Calculated properties

We ran SevenNet-l3i5 (machine-learned potential) on Bi2RuAlO6 (space group R-3) and found that its shear modulus (Hill average) is 50.73 GPa, its Young's modulus (Hill average) is 133.0 GPa, its Poisson's ratio (Hill average) is 0.311, its longitudinal speed of sound in a polycrystal is 4.538 km/s, its transverse speed of sound in a polycrystal is 2.378 km/s and its elastic Debye temperature is 347.0 K.
When CaPb3S2Se2 (space group R-3m) is calculated with PET-OMAD-S (machine-learned potential), the shear modulus (Hill average) is 26.17 GPa, the Young's modulus (Hill average) is 67.03 GPa, the elastic constant C11 is 83.50 GPa, the elastic constant C12 is 27.28 GPa, the elastic constant C13 is 41.28 GPa and the elastic constant C33 is 72.21 GPa.
We ran SevenNet-0 (machine-learned potential) on Li2TaNbO6 (space group R-3) and found that its shear modulus (Hill average) is 81.18 GPa, its Young's modulus (Hill average) is 200.5 GPa, its elastic constant C11 is 227.1 GPa, its elastic constant C12 is 47.60 GPa, its elastic constant C13 is 89.35 GPa and its elastic constant C33 is 234.9 GPa.
We ran MACE-MPA-0 (machine-learned potential) on TiCSi2O8 (space group C2) and found that its shear modulus (Hill average) is 33.02 GPa and its Young's modulus (Hill average) is 70.11 GPa.
We ran MACE-MPA-0 (machine-learned potential) on CuZn6O7 (space group R3m) and found that its shear modulus (Hill average) is 35.05 GPa, its Young's modulus (Hill average) is 96.28 GPa, its elastic constant C11 is 193.1 GPa, its elastic constant C12 is 103.8 GPa, its elastic constant C13 is 85.94 GPa and its elastic constant C33 is 203.8 GPa.
We ran DFT (LDA) on Mn2FeSb (space group F-43m) and found that its shear modulus (Hill average) is 87.10 GPa, its Young's modulus (Hill average) is 231.5 GPa, its elastic constant C11 is 294.3 GPa, its elastic constant C12 is 191.7 GPa, its elastic constant C44 is 124.2 GPa and its Poisson's ratio (Hill average) is 0.329.
We ran DFT-PBEsol on Mg2Zn2S3Se (space group P3m1) and found that its shear modulus (Hill average) is 22.62 GPa, its Young's modulus (Hill average) is 60.70 GPa, its elastic constant C11 is 98.03 GPa, its elastic constant C12 is 50.59 GPa and its elastic constant C13 is 41.91 GPa.
When HfCoB2 (space group I-4m2) is calculated with SevenNet-l3i5 (machine-learned potential) (remark: doubtful: it relaxed to a cell whose proportions differ from the given one's by over 8%), the shear modulus (Hill average) is 91.08 GPa, the Young's modulus (Hill average) is 242.9 GPa, the elastic constant C11 is 395.2 GPa, the elastic constant C12 is 155.0 GPa, the elastic constant C13 is 182.0 GPa and the elastic constant C33 is 356.1 GPa.
We ran DFT-PBE on InF3 (indium fluoride) (space group Pm-3m) and found that its shear modulus (Hill average) is 34.52 GPa, its Young's modulus (Hill average) is 91.36 GPa, its elastic constant C11 is 214.2 GPa, its elastic constant C12 is 22.18 GPa and its elastic constant C44 is 14.49 GPa.
We ran PET-OMat-S (machine-learned potential) on Mn6FeCu (space group Pm-3) and found that its shear modulus (Hill average) is 87.16 GPa, its Young's modulus (Hill average) is 210.2 GPa, its elastic constant C11 is 285.5 GPa, its elastic constant C12 is 35.70 GPa, its elastic constant C44 is 68.28 GPa and its Poisson's ratio (Hill average) is 0.206.
We ran PET-MAD-S 1.6 (machine-learned potential) on TiNbAl4 (space group Amm2) and found that its shear modulus (Hill average) is 77.74 GPa and its Young's modulus (Hill average) is 190.1 GPa.
When Cs2Ga2SO3 (space group R-3m) is calculated with SevenNet-0 (machine-learned potential), the shear modulus (Hill average) is 21.78 GPa, the Young's modulus (Hill average) is 58.00 GPa, the elastic constant C11 is 120.2 GPa, the elastic constant C12 is 51.92 GPa, the elastic constant C13 is 26.96 GPa and the elastic constant C33 is 81.54 GPa.
When ZnTe (zinc telluride) (space group F-43m) is calculated with DFT-PBE, the shear modulus (Hill average) is 22.19 GPa, the Young's modulus (Hill average) is 56.71 GPa, the elastic constant C11 is 62.00 GPa, the elastic constant C12 is 32.76 GPa and the elastic constant C44 is 29.36 GPa. In experiments on it, the shear modulus is 23.5 GPa, the Young's modulus is 61.1 GPa, the C11 is 71.34 GPa (cubic, single crystal, 298 K), the C12 is 40.7 GPa (cubic) and the C44 is 31.2 GPa (300 K).
We ran PET-OMAD-S (machine-learned potential) on B2PN (space group P-4m2) and found that its shear modulus (Hill average) is 188.5 GPa, its Young's modulus (Hill average) is 441.6 GPa, its elastic constant C11 is 440.9 GPa, its elastic constant C12 is 60.19 GPa, its elastic constant C13 is 133.9 GPa and its elastic constant C33 is 491.8 GPa.
When GaB3N2P2 (space group P3m1) is calculated with GFN1-xTB (tight binding), the shear modulus (Hill average) is 91.67 GPa, the Young's modulus (Hill average) is 232.8 GPa, the elastic constant C11 is 279.6 GPa, the elastic constant C12 is 136.2 GPa, the elastic constant C13 is 74.78 GPa and the elastic constant C33 is 389.6 GPa.
When GaAl2As3 (space group I-4m2) is calculated with PET-MAD-S 1.6 (machine-learned potential), the shear modulus (Hill average) is 39.84 GPa and the Young's modulus (Hill average) is 99.69 GPa.
We ran EAM (force field) on W3Mo5 (space group C2/m) and found that its shear modulus (Hill average) is 136.4 GPa and its Young's modulus (Hill average) is 354.0 GPa.
We ran GFN1-xTB (tight binding) on Si3GeSn2 (space group Imm2) and found that its shear modulus (Hill average) is 24.53 GPa, its Young's modulus (Hill average) is 66.16 GPa, its Poisson's ratio (Hill average) is 0.349, its Vickers hardness (empirical estimate) is 3.703 GPa, its longitudinal speed of sound in a polycrystal is 4.966 km/s and its transverse speed of sound in a polycrystal is 2.393 km/s.
When NbP2 (niobium diphosphide) (space group I4/mmm) is calculated with MACE-MPA-0 (machine-learned potential), the shear modulus (Hill average) is 100.1 GPa, the Young's modulus (Hill average) is 261.3 GPa, the elastic constant C11 is 364.5 GPa, the elastic constant C12 is 184.0 GPa, the elastic constant C13 is 125.2 GPa and the elastic constant C33 is 407.3 GPa.
We ran SevenNet-l3i5 (machine-learned potential) on Sc4CdSnC2 (space group P-6m2) and found that its shear modulus (Hill average) is 43.34 GPa, its Young's modulus (Hill average) is 110.3 GPa, its elastic constant C11 is 143.0 GPa, its elastic constant C12 is 52.47 GPa, its elastic constant C13 is 52.68 GPa and its elastic constant C33 is 128.2 GPa.
We ran MACE-MPA-0 (machine-learned potential) on Sr2Ge2As3Cl3 (space group Cm) (remark: doubtful: it relaxed to a cell whose proportions differ from the given one's by over 8%) and found that its shear modulus (Hill average) is 3.84 GPa and its Young's modulus (Hill average) is 10.71 GPa.
When Ga2Al3Sb4As (space group Imm2) is calculated with MACE-MPA-0 (machine-learned potential), the shear modulus (Hill average) is 26.23 GPa, the Young's modulus (Hill average) is 67.72 GPa, the Poisson's ratio (Hill average) is 0.291, the Vickers hardness (empirical estimate) is 3.961 GPa, the longitudinal speed of sound in a polycrystal is 4.406 km/s and the transverse speed of sound in a polycrystal is 2.393 km/s.
We ran PET-OMat-S (machine-learned potential) on tetragonal thallium monoselenide (space group I4/mcm) and found that its shear modulus (Hill average) is 7.67 GPa, its Young's modulus (Hill average) is 20.42 GPa, its elastic constant C11 is 29.67 GPa, its elastic constant C12 is 13.28 GPa, its elastic constant C13 is 10.78 GPa and its elastic constant C33 is 56.73 GPa.
We ran EAM (force field) on NiMo (space group Pm-3m) (remark: doubtful: the cell is unstable against strain in DFT) and found that its shear modulus (Hill average) is 83.98 GPa, its Young's modulus (Hill average) is 218.9 GPa, its elastic constant C11 is 268.4 GPa, its elastic constant C12 is 144.2 GPa, its elastic constant C44 is 102.8 GPa and its Poisson's ratio (Hill average) is 0.303.